Simulation summary

## PbBa2F6 in Immm, (010)-plane biaxial strain: +1.6%, cell clamped out of plane
r²SCAN results
min. optical phonon freq. at Γ (imag. as negative): -44.91 cm^-1

## ordered PtGeTe0.5S0.5 in P2_1, at 10 gigapascals
PET-OMAD-S (machine-learned potential) results
min. optical phonon freq. at Γ (imag. as negative): 85.59 cm^-1

## Al2Cu3AgNi in Cm
MACE-MPA-0 (machine-learned potential) results
Voigt–Reuss–Hill shear modulus: 39.12 GPa
Young's modulus (Voigt–Reuss–Hill average): 106.3 GPa
maximum phonon frequency at Γ (simulation cell): 298.0 cm^-1
Poisson's ratio νH in the Hill approximation: 0.359
longitudinal acoustic velocity (polycrystalline average): 4.905 km/s
polycrystalline transverse sound velocity: 2.300 km/s

## ordered Ge0.25Si0.75O2 in C2/m
LAK results
mean atomic volume: 8 A^3/atom